Within rev-vdW-DF2, Al(CH3CH(CH2)CH3)3 adsorbed on Al-terminated θ-CuAl2(001) precovered with 1.1 iPr-amd per nm² (1.83 nm² cell, iPr-amd: N,N'-diisopropylacetamidinate) (remark: an adsorbed state may be short-lived) is found to have a longest Al-C bond length within the adsorbate of 2.01 Å and a longest C-C bond length within the adsorbate of 1.55 Å.
Al(C2H5)3F adsorbed on Al/Ru-terminated RuAl(110) was studied in rev-vdW-DF2 (remark: a bond is so stretched that an adsorbate may be little more than its pieces; some starts fell apart, so it may be short-lived), where its longest Al-C bond length within the adsorbate equals 2.45 Å and its Al-F bond length within the adsorbate equals 1.71 Å.